Calculated properties

Calculations on clean C54-TiSi2(001) with adsorbed COS (not dissociated, surface concentration 0.64E14 cm-2) with optB88-vdW (remark: partly dissociated, with a bond stretched by over 18%; the thin slab distorts; the surface is metastable, as it has a lower form) yield a d_min(O_ads-Ti_surf) of 2.00 angstrom.
With r²SCAN, we obtain for an O atom (bonded to 3 Ga at 1.87 to 1.94 Å) in non-crystalline In-Ga oxide of metal composition In:Ga = 1:2 (defect-free quenched configuration #2) (remark: such values missed their lab check; a learned potential made the glass) a NQCC C_Q for ¹⁷O of 4.88 MHz and an EFG asymmetry parameter η of 0.64.